Within r²SCAN+rVV10, PdBa₂S₃ [Immm, no. 71] is found to have an elastic constant (C11) of 77.9 GPa, an elastic constant (C12) of 35.7 GPa, an elastic constant (C13) of 27.7 GPa, an elastic constant (C22) of 135 GPa, an elastic constant (C23) of 22.8 GPa and an elastic constant (C33) of 125 GPa.